ScPtSi (space group Pnma), r2SCAN structure, axes b < a < c / r2SCAN meta-GGA / average carrier speed at the Fermi level 5.41 ×10⁵ m/s
SrPd2Ge2 (space group I4/mmm), r2SCAN structure / r²SCAN + spin-orbit coupling / average carrier speed at the Fermi level 6.73 ×10⁵ m/s
Ti2InC MAX phase, r2SCAN structure / HSE06 hybrid DFT / average carrier speed at the Fermi level 6.63 ×10⁵ m/s
V3B2 (space group P4/mbm), r2SCAN structure / DFT (PBEsol) / average carrier speed at the Fermi level 4.44 ×10⁵ m/s
ScCu2 (space group I4/mmm), r2SCAN structure / LAK / average carrier speed at the Fermi level 6.39 ×10⁵ m/s
CrB-type ZrAl (space group Cmcm), r2SCAN structure, axes a < c < b / r²SCAN + spin-orbit coupling / average carrier speed at the Fermi level 5.34 ×10⁵ m/s
Ti3Rh5 (space group Pbam), r2SCAN structure, axes c < a < b / LAK / average carrier speed at the Fermi level 3.61 ×10⁵ m/s
Zr2Sb (space group I4/mmm), r2SCAN structure / r2SCAN meta-GGA / average carrier speed at the Fermi level 4.69 ×10⁵ m/s
SrPd4B (space group Pnma), r2SCAN structure, axes b < a < c / LAK / average carrier speed at the Fermi level 5.36 ×10⁵ m/s
Ti3O (space group P312), r2SCAN structure / r2SCAN meta-GGA / average carrier speed at the Fermi level 1.68 ×10⁵ m/s
Zr5NiSb3 (space group P63/mcm), r2SCAN structure / LAK / average carrier speed at the Fermi level 3.63 ×10⁵ m/s
Re2SbO6 (space group C2/c), r2SCAN structure, axes b < c < a / r2SCAN meta-GGA / average carrier speed at the Fermi level 3.69 ×10⁵ m/s
rutile PtO2 (space group P42/mnm), r2SCAN structure / r2SCAN meta-GGA (remark: it has a gap, or nearly one, in some functional, so may be no metal; the lattice has imaginary phonons at 295 K in one or more functionals) / average carrier speed at the Fermi level 2.60 ×10⁵ m/s
PdCu4 (space group P42/m), r2SCAN structure / DFT (PBEsol) / average carrier speed at the Fermi level 7.61 ×10⁵ m/s
rutile TaO2 (space group P4_2/mnm), r2SCAN structure / DFT (PBEsol) (remark: the lattice has imaginary phonons at 295 K in one or more functionals) / average carrier speed at the Fermi level 5.84 ×10⁵ m/s
skutterudite LaRu4Sb12, r2SCAN structure / r²SCAN + spin-orbit coupling / average carrier speed at the Fermi level 2.46 ×10⁵ m/s